First-principles data

Calculations on Sn₂Ge₄Se₂Te₃S (Cm) with HSE06 hybrid DFT (remark: doubtful) yield a CBM effective mass of 0.19 m_e.
With r2SCAN meta-GGA, we obtain for V₇Ge (Pm3̄) a density of states N(E) averaged over approximately EF ± 0.2 eV of 0.873 states/eV per atom, a modulus of rigidity (Hill average) of 92.40 GPa, an isotropic Young's modulus in the Voigt–Reuss–Hill (VRH) scheme of 239.2 GPa, an elastic modulus C11 of 316.0 GPa, an elastic modulus C12 of 132.6 GPa and an elastic modulus C44 of 92.87 GPa.
With DFT (PBEsol), we obtain for Pb₂GeSiO₈ (C2/m) (cell parameters taken from Sn₂GeSiO₈) (remark: doubtful: a control may not isolate what it is meant to, or may not be quite as described) a lowest q = 0 optical phonon frequency ν_opt (minus sign if imaginary) of 65.06 cm^-1 and an orientationally averaged electronic relative permittivity εr,∞ of 5.662.
Calculations on GaAlIn₂Se₄ (P1) (biaxially strained by -1.6% in the (001) plane) with PET-MAD-S 1.6 (machine-learned potential) yield a volume per atom of 27.3 Å3/atom.
Calculations on W₂Ca₃N₆ (I4/mmm) (biaxially strained by -2.4% in the (001) plane) with PET-MAD-S 1.6 (machine-learned potential) yield a lowest q = 0 optical phonon frequency ν_opt (minus sign if imaginary) of 42.65 cm^-1.
Calculations on ZnBaSi₂N₄ (I4̄) with r2SCAN meta-GGA yield a directionally averaged hole effective mass (harmonic mean) of 1.409 m_e.
With DFT-LDA, we obtain for NiSnO₃ (nickel(II) stannate) (R3c) (remark: not the ground state) a magnetization M of 0.40 Bohr magnetons per atom.
Calculations on AlPdSb (F4̄3m) with RPA@r2SCAN yield a ΔEf of -0.48 eV per atom.
Calculations on V2S3Se (Pm) with rVV10 yield a volume per atom of 18.5 Å3/atom.
With r2SCAN meta-GGA, we obtain for tetragonal lead titanium oxide (strained +0.75% in shear between [001] and [100]) an average nearest-neighbour interatomic distance of 1.980 angstrom, a d_min(Pb–first shell) of 2.472 angstrom and a maximum distance from Pb to its first-shell neighbors of 2.826 angstrom.
Calculations on SnHf₂SiO₈ (Cmm2) with DD-r2SCANH yield a calculated electronic band gap of 5.73 eV.
Calculations on NiCuGe₄ (R3̄m) with DFT-LDA (remark: without LO-TO splitting) yield a highest Γ-point phonon frequency of 206 cm^-1.
With rMS-RPBEl, we obtain for Zn₂AuRu (Fm3̄m) a density of states N(E) averaged over approximately EF ± 0.2 eV of 0.385 states/eV per atom and a mean magnitude of the group velocity on the Fermi surface of 5.659 10⁵ m/s.
Calculations on ScO₂ (scandium dioxide) (P1̄) with DFT-LDA yield a calculated electronic band gap of 0.00 eV.
Calculations on AgMgBr₃ (R3̄) (cell parameters taken from MgAgCl₃) with r2SCAN meta-GGA yield a lowest q = 0 optical phonon frequency ν_opt (minus sign if imaginary) of -29.07 cm^-1, an orientationally averaged electronic relative permittivity εr,∞ of 4.181, a static refractive index n(0) averaged over directions of 2.045 and a birefringence n∥ − n⊥ relative to the optic axis of -0.091.
With HSE06 hybrid DFT, we obtain for SrBaZnN2 (I4mm) a calculated min. direct gap of 1.579 eV.